Simulation summary

Calculations on Al2In2NPAs2 in Pmm2 with PET-OMAD-S (machine-learned potential) yield an energy of mixing from In4NPAs2 and Al4NPAs2 in the Pmm2 structure of 35.57 meV/atom.
With GFN1-xTB (tight binding), we obtain for Al3InNPAs2 in Pmm2 an energy of mixing from In4NPAs2 and Al4NPAs2 in the Pmm2 structure of -175.3 meV/atom.